Simulation summary

R-3m NaHF2(11-20) on R-3m SrNiF6(11-20) was studied in r²SCAN+rVV10, where its work of separation equals 0.361 J/m², its shortest distance across the interface equals 2.30 Å and its interfacial dipole energy equals -0.485 eV.
Within r²SCAN+rVV10, tetragonal WSi₂ (110) grown on cubic SiGe (110) is found to have a shortest distance across the interface of 2.41 Å and an interfacial dipole energy of -0.681 eV.
Within r2SCAN, Tl₃W₄O₁₂ (space group Im3̄m, No. 229) is found to have a formation energy per atom of -1.9 eV per atom.
Within r²SCAN+rVV10, cubic MgAu (110) grown on rock-salt MgO (100), fit 2 is found to have a shortest distance across the interface of 2.13 Å and an interfacial dipole energy of 1.30 eV.